Computed values

WTiC2 (#25) was studied in HSEsol, where its DOS within ~0.4 eV of E_F equals 0.522 states/eV per atom. The (11-20) face of YPd2Sb (#194) (11.3 Å thick film) was studied in r2SCAN meta-GGA, where its mean NN distance equals 2.755 Å, its separation of the film's two opposite outermost atomic planes equals 9.314 Å and its shortest interatomic contact equals 2.637 Å. The (10-10) surface of Al3PAs2 (P63mc) (10.3 Å film) was studied in DFT (PBEsol), where its electron affinity equals 3.99 eV. Within BEEF-vdW, the (010) face of CuBSSe (#9) (14.4 Å thick film) is found to have an electron affinity of 4.06 eV. Within HSE06 hybrid DFT, the (111) face of WIr3 (#221) (4.5 Å thick film) is found to have a DOS within ~0.2 eV of E_F of 0.502 states/eV per atom. The (010) face of scandium(III) selenide (#70) (5.4 Å thick film) was studied in HSE06 hybrid DFT, where its mean NN distance equals 2.598 Å, its separation of the film's two opposite outermost atomic planes equals 3.321 Å and its shortest interatomic contact equals 2.579 Å. Within DFT (PBEsol), Fe2Co2Al7 (#12) is found to have a bulk modulus B_0 of 144 GPa. The point defect In(i)⁰ in SrAg4In8 (#12) (supercell of 26 atoms) was studied in r2SCAN meta-GGA, where its DOS within ~0.4 eV of E_F equals 0.328 states/eV per atom. Within HSE06 hybrid DFT, the (10-11) surface of Ce2N2Se (P-3m1) (15.1 Å film) is found to have a mean NN distance of 2.347 Å, a separation of the film's two opposite outermost atomic planes of 13.88 Å and a shortest interatomic contact of 2.025 Å. The point defect Ga(Si) in Lu2GeSiO7 (#8) (1-in-4 replacement) was studied in HSE06 hybrid DFT, where its cell length a equals 6.784 Å, its b-axis length equals 9.040 Å, its c-axis lattice parameter equals 4.906 Å, its average bond length at the dopant site (4 nearest neighbors) equals 1.828 Å and its ΔV/V (per-atom volumes) equals 1.589 %. The (001) surface of ZrGe (Pnma) (5.4 Å film) was studied in DFT-LDA, where its electron work function equals 4.35 eV. ordered SnSe0.5Te0.5 (#26) was studied in DFT (PBEsol), where its calculated band-gap energy equals 0.32 eV. Sr2Ag3In6 (#189) was studied in HSE06 hybrid DFT, where its calculated band-gap energy equals 0.00 eV. Fr3IrF6 (#225) was studied in r2SCAN+D3(BJ), where its electron effective mass equals 0.37 mₑ. Within MACE-MPA-0 (machine-learned potential), V5W3 (#65) is found to have a formation enthalpy of -0.07 eV atom⁻¹. The (110) face of BaPdS2 (#63) (11.3 Å thick film) was studied in HSEsol (remark: doubtful: it includes the strain energy of another functional's geometry), where its surface energy γ equals 0.39 J/m^2. Within optB88-vdW, a (100)-oriented film of HfPt2Cu (film thickness ca. 8 Å, Miller indices {110} in the underlying tetragonal lattice, Zn substitution at the outermost Cu positions) is found to have a DOS within ~0.2 eV of E_F of 0.798 states/eV per atom. Te substituting for Ta (site 2 of 2) in 6R-TaS2 (R3m) (1 in 8) was studied in rVV10, where its DOS within ~0.4 eV of E_F equals 0.453 states/eV per atom. LiAuS2 (#12) was studied in MS0, where its calculated lowest direct bandgap equals 1.442 eV. Within PET-OMAD-S (machine-learned potential), the (110) face of Cu3BiS4 (#31) (9.9 Å thick film) is found to have a surface energy γ of 0.33 J/m^2. A neutral Ca vacancy (4-fold site) in Ca5Ge3 (I4/mcm) (32-atom cell) was studied in HSE06 hybrid DFT (remark: doubtful: the average over energy may be far from the value at the Fermi level itself, and can even change the other way), where its DOS within ~0.4 eV of E_F equals 0.464 states/eV per atom. Within DFT-LDA, the (100) face of CaScSb (#139) (8.9 Å thick film) is found to have an electron work function of 3.44 eV. Cd substituting for Sc in YScO3 (Pnma) (1 in 8) was studied in DFT (PBEsol), where its cell spin magnetic moment equals 1 μ_B and its maximum atom-resolved spin moment equals 0.147 μ_B. Within rVV10, a freestanding sheet of Zr4TaS10 (#12) (2L) is found to have a DOS within ~0.2 eV of E_F of 0.309 states/eV per atom. Within HSE06 hybrid DFT, BaYNO (#29) is found to have a calculated lowest direct bandgap of 2.939 eV. Within HISS, ScIrO4 (#14) (remark: doubtful) is found to have a calculated lowest direct bandgap of 0.350 eV. The point defect Ge(Ga)⁰ in ZnGa2GeO6 (#164) (40-atom simulation cell, with respect to the elemental phases) was studied in r2SCAN+D3(BJ), where its formation enthalpy equals 1.97 eV. Within HSE06+D3(BJ), the point defect Sb(S) (site 5 of 5) in ordered W0.5Mo0.5S1.25Se0.75 (#8) (Sb doping level: 20%) is found to have a calculated widest gap in the density of states around E_F of 0.492 eV and a calculated E_gap (HOMO-LUMO) of 0.000 eV. Within DFT (PBEsol), the point defect V(Li)⁰ in LiNb2O4 (#58) (supercell of 28 atoms) is found to have a mean radial displacement of the defect's first coordination shell (positive outward) of 0.066 Å and a largest atomic shift in the host crystal of 0.082 Å. The point defect N(i)⁰ in Y5Si3 (#140) (32-atom cell, Y-rich growth conditions) was studied in r2SCAN+D3(BJ), where its formation enthalpy equals -3.21 eV. Within r2SCAN meta-GGA, the point defect P(Te) in Ag3TaSe2Te2 (#35) (1-in-8 replacement) is found to have a cell length a of 8.661 Å, a b-axis length of 9.151 Å, a c-axis lattice parameter of 6.301 Å, an average bond length at the dopant site (4 nearest neighbors) of 2.433 Å and a ΔV/V (per-atom volumes) of -1.618 %. Within r2SCAN meta-GGA, Hf2V3Fe (#166) is found to have a DOS within ~0.4 eV of E_F of 1.000 states/eV per atom.